CaCd2SbBr3 in P4/mmm; DFT-r2SCAN (remark: doubtful: the cell and its end members may not have kept one structure); energy of mixing ΔE_mix (reference states: Ca3SbBr3 and Cd3SbBr3, both in space group Pm-3m) -14.62 meV per atom